Calculated properties

a NH-decorated O vacancy near the interface of monoclinic HfO<sub>2</sub>(001) on an amorphous SiO<sub>2</sub> layer (at a depth of 0.7 Å in monoclinic HfO<sub>2</sub> from interface 1) was studied in TASK (remark: one site in one model; the passivant doesn't stay bonded at the defect; the defect moves or rebonds away from this site; the same calculation in HSE06 missed its lab check), where its (+4/+3) charge transition level above the VBM of monoclinic HfO<sub>2</sub> equals 0.75 eV.